Calculations on the Cm AlGa3N4(010) [wurtzite (11-20)]/P4mm BaTiO3(110) heterojunction with r²SCAN+rVV10 with HSE06 band edges yield a valence offset (film less substrate) of 1.83 eV and a conduction offset (film less substrate) of 2.27 eV.